| Compound | Symmetry | Functional | Calculated VBM–CBM gap [eV] | measured |
|---|---|---|---|---|
| zirconium trisulphide | P21/m, #11 | GW (G0W0@r2SCAN) | 2.26 | optical gap 2.17 eV (monoclinic, single crystal, optical transmission) |
| Cs3Np2Se6Th | C2/m, #12 | r2SCAN+rVV10 | 0.00 | - |
| AuCsO8Se2 | C2/m, #12 | r2SCAN | 1.89 | - |
| Pd8SiZn2 | Immm, #71 | HSE06 | 0.00 | - |